According to r2SCAN+rVV10, the reaction CH3* → CH2* + H* (decomposition of an adsorbed fragment; the group's H moves to a surface Si atom that is two bonds from its site) at two neighbouring atoms of a step's edge (Si-CH3 and bare Si) on otherwise H-covered 4H-SiC(000-1) with bilayer steps (2.62 nm² cell) (remark: not checked against measurements) has an E_rxn of 0.47 eV. At the optB88-vdW//rev-vdW-DF2 level, the reaction O2* → 2 O* on Ru(0001) precovered with 1.3 dmbd per nm² (1.59 nm² cell, dmbd: 2,3-dimethylbutadiene) (remark: the same calculation in rev-vdW-DF2 missed its lab check on clean surfaces' barriers; an adsorbed state may be short-lived) shows an energy barrier for the surface reaction from the adsorbed initial state of 0.01 eV. At the PBEsol on r2SCAN geometries level, Mn interstitial migration in Si2Ti [Fddd, #70] (axes labelled in order of increasing length, a to c) shows a transition-state manganese magnetic moment of 0.0 Bohr magnetons. At the r2SCAN level, the N self-interstitial in GaN (charge +1, Cs symmetry, local vibrational mode: the highest of 2, mainly a stretch of N-N) shows a normalised kinetic energy distribution (KED) weight in the mode for a neighbouring N atom 1.26 Å away from the defect's N of 0.51, a KE(defect N)/KE(mode) of 0.49 and a vibration angle of the defect's N atom with respect to the c-axis of 56 deg.